DFT results

Compound & Space group & System & Theory & Remark & Result \\
\hline
bare (0001) face of Ru & - & recoil ejection of Ru from the surface, kick along the outward normal to the Ru atom, which has 9 Ru-Ru bonds to the surface and is outermost, 0.76 nm² cell at 0 K & r2SCAN molecular dynamics & this method missed its lab check on differences between elements' cohesive energies & threshold energy for recoil ejection 8.29 eV; threshold recoil energy as a multiple of the removal energy without relaxation 1.03 \\
ditantalum carbide (Ta$_2$C) & P-3m1 & aluminum diffusing interstitially & HSE06 on r2SCAN geometries & not checked against measurements; a hybrid on so coarse a k-mesh is unreliable in a metal & activation energy for migration within the (001) plane 3.70 eV \\
tricarbonyl(2,3-dimethylbutadiene)ruthenium adsorbed on W(110), with half a layer of O in threefold hollows (2×1) & - & coverage 0.88 per nm², reacted: split into RuC8H10O2 (on W) and CO (on W), 1 Ru-C bond opened & rev-vdW-DF2 & not checked against measurements; other products may be lower & reactive adsorption energy from the gas (negative if exothermic) -1.61 eV \\
TiO$_2$ in the rutile structure with Al on 2 of the Ti sites and 1 O site left vacant in 16 formula units & - & lowest arrangement found, (100) film at -2% biaxial strain, space group Cm, the ideal rutile cell's axes & r2SCAN+rVV10 & not checked against measurements; the rutile cell can't hold a distortion that may lower it & a-axis length 4.680 Å; unit-cell dimension b 4.477 Å; unit cell parameter c 2.882 Å; volume per f.u. 30.19 Å³; largest absolute difference between a cell angle and 90° 1.1 degrees \\
SiBCN (amorphous, 8 at% H, model formula Si$_{28}$B$_{24}$N$_{54}$C$_8$H$_{10}$) & - & reaction B-N + H2O → B-OH + H-N of one molecule with one B-N bond, at one 1.51 Å bond picked as typical, with the attacked B bonded to 2 N and 1 C, and the leaving N to 1 B and 2 Si at angles of 124° and 140° to the bond, with the molecule beside it, before it reacts & r2SCAN+rVV10 & the glass is a bond-switching model & QTAIM charge of the attacked B center 2.16 e; Bader charge on the leaving N atom -2.26 e; AIM charge on the oxygen atom from the reactant molecule -1.26 e; AIM charge on the hydrogen atom being transferred 0.61 e \\
free-standing (101) slab of polar orthorhombic (Pca21) HfO$_2$ with 8 cation layers & - & c as the polar axis, 1 O removed from each side per 36 Å² cell, 2 F added for every O removed & r2SCAN+rVV10 & not checked against measurements; it may have no barrier to the lower form; only metastable & avg. cation Bader charge, cation layer no. 7 from positive polar face 2.65 e; avg. cation Bader charge, cation layer no. 8 from positive polar face 2.67 e \\
In-Ga-Zn oxide (amorphous, 2:1:2 metal atomic ratio) & - & Ga atom (bonded to 4 O; to 5 O without the defect; 2.19 Å from the defect) at an O vacancy holding one H (charge +1; as H on metal; the missing O was bonded to 1 In, 1 Ga and 2 Zn; nearest metals Zn at 2.0 Å, Zn at 2.0 Å, Ga at 2.2 Å, In at 2.9 Å and Zn at 3.1 Å) & r2SCAN & such values missed their lab check; a learned potential made the glass; includes a lasting rearrangement of the glass & nuclear quadrupole coupling constant C_Q of ⁷¹Ga 47.0 MHz; asymmetry parameter of the nuclear quadrupole interaction 0.16 \\
elemental tantalum (Ta) & Im-3m & freestanding 2.34 nm thick membrane with (110) surface orientation, made, at 300 K, for charge transport in the [001] direction in a slab of 10 atomic planes & PBEsol on rescaled r2SCAN geometries & not checked against measurements & ballistic conductance per unit width 51.5 G₀/nm; Sharvin conductance per unit area 1.72 ×10¹⁵ S/m²; area-normalized ballistic conductance relative to bulk 0.929; electrical conductivity normalized to the bulk value for the same constant relaxation time 0.828 \\
non-crystalline InGaZnO$_4$ & - & Zn atom (bonded to 5 O; 3.67 Å from the defect) at an O vacancy (charge 0; the missing O was bonded to 2 In and 2 Ga; nearest metals In at 1.6 Å, Ga at 2.0 Å, Ga at 2.4 Å, In at 2.6 Å and Zn at 2.9 Å) & HSE06 on r2SCAN geometries & such values missed their lab check; a learned potential made the glass & C_Q (e²qQ/h) of ⁶⁷Zn 20.5 MHz \\
N on O's site in amorphous In-Ga-Zn oxide (In:Ga:Zn = 2:1:1) & - & at an O site originally bonded to Zn at 1.99 Å, Zn at 2.02 Å, In at 2.15 Å, In at 2.17 Å, Fermi level at the conduction band minimum, against ½N2 and ½O2 & HISS & a learned potential made the glass; not checked against measurements, and a related check on crystals missed; a single hole may be bound too weakly; one site in one model & E^f (q = 0) 5.10 eV \\
O substituting for C in a TaC(001)/monoclinic HfO$_2$(001)/TaC(001) stack & - & mixed Hf/Ta site (1 Hf, 5 Ta), 1.1 Å from the electrode's outermost plane at interface 1, 7.5×10¹³ cm⁻² & PBEsol & one site in one model; the defect moves or rebonds away from this site; includes another atom's leaving its site & q$_B$(O), the net Bader charge -1.29 e \\
amorphous gallium-zinc oxide (2:1 Ga:Zn) & - & O atom (bonded to 3 Ga; 2.10 Å from the defect) at an O vacancy holding two H (charge +2; as one H on metal and a hydroxyl; the missing O was bonded to 3 Ga; nearest metals Ga at 1.6 Å, Ga at 2.0 Å, Ga at 2.7 Å, Ga at 3.4 Å and Ga at 3.4 Å) & LAK on r2SCAN geometries & such values missed their lab check; a learned potential made the glass; includes a lasting rearrangement of the glass & ¹⁷O NMR quadrupolar coupling parameter C_Q 5.43 MHz \\